DFT results

GaS/HfSe3 bilayer / HSE06 with r2SCAN's spin-orbit shift / computed E_g(HfSe3): 1.05 eV / computed E_g(GaS): 3.30 eV
AlScCO (P6_3mc, No. 186) / r2SCAN / calculated density: 3.58 g/cm3 / energy above the convex hull of competing phases: -36 meV/atom / cohesive energy (E_coh): 6.45 eV atom⁻¹
rhombohedral Sr3P2O8(0001)/hexagonal WS2(0001) / r2SCAN+rVV10 / work of interfacial separation: 0.368 J m-2 / shortest interatomic distance across the interface: 3.30 Å / interface dipole barrier: -0.470 eV
WS2 on GaTe / r2SCAN+rVV10 / binding energy per unit area: 14.5 meV/Å^2 / interlayer spacing: 3.65 Å / interfacial dipole step ΔV: 0.0443 eV
1L-phosphorene supported on V(110) / r2SCAN+rVV10 (remark: the sheet didn't stay whole) / work of adhesion W_adh for rigid separation: 5.92 J m-2 / interfacial spacing: 1.74 Å / work function Φ of the contact: 4.93 eV / ΔE_vac on adding the sheet: -0.513 eV
GaAs0.875P0.125/Al0.3125Ga0.6875As on GaAs(001) / HSE06 + SOC / conduction band offset of Al0.3125Ga0.6875As with respect to GaAs0.875P0.125: 0.169 eV / valence band offset of GaAs0.875P0.125 with respect to Al0.3125Ga0.6875As: 0.148 eV / computed E_g(GaAs0.875P0.125): 1.40 eV / computed E_g(Al0.3125Ga0.6875As): 1.72 eV
Pnma YScO3(110) on Fm-3m Li2O(111) / r2SCAN+rVV10 / work of interfacial separation: 0.885 J m-2 / shortest interatomic distance across the interface: 1.76 Å / interface dipole barrier: 0.232 eV
monolayer SnSe2 on Nb(110) / r2SCAN+rVV10 with HSE06 band edges (remark: the sheet didn't stay whole; this method failed a lab check: a barrier's change between two contacts, against spectra) / electron Schottky barrier: 0.634 eV / hole Schottky barrier: 0.801 eV
P4mm BaTiO3(100) on I4/mmm Rb2HgO2(001), fit 2 / r2SCAN+rVV10 / work of interfacial separation: 0.705 J m-2 / shortest interatomic distance across the interface: 1.82 Å / interface dipole barrier: 1.81 eV
Fm-3m Ag(100) on R-3m NaHoS2(10-14) / r2SCAN+rVV10 / shortest interatomic distance across the interface: 2.72 Å / interface dipole barrier: 0.970 eV
tetragonal RbAlF4(001)/monoclinic TaON(100) / r2SCAN+rVV10 / work of interfacial separation: 0.188 J m-2 / shortest interatomic distance across the interface: 3.16 Å / interface dipole barrier: 0.218 eV
orthorhombic Y4C5(100) on an orthorhombic SiSe2(110) substrate / r2SCAN+rVV10 with HSE06 band edges (remark: this method failed a lab check: a barrier's change between two metals on one substrate) / electron Schottky barrier: 1.44 eV / hole Schottky barrier: 1.22 eV
trigonal TiSe2(0001)/wurtz-stannite Cu2ZnSiS4(010) / r2SCAN+rVV10 (remark: this method failed a lab check: work of separation) / work of interfacial separation: 0.402 J m-2
AlCo4Mn3 (Im-3m, No. 229) / r2SCAN / average volume per atom: 11.4 Å³ per atom
P-3m1 SrZn2As2(0001) on F-43m InP(111)B / r2SCAN+rVV10 with HSE06 band edges / valence band offset of SrZn2As2 with respect to InP: 0.123 eV / conduction band offset of SrZn2As2 with respect to InP: -0.171 eV
TiO2(110) [P4_2/mnm]/hexagonal MoSe2(0001) junction / r2SCAN+rVV10 with HSE06 band edges / valence band offset of TiO2 with respect to MoSe2: -2.45 eV / conduction band offset of TiO2 with respect to MoSe2: -0.482 eV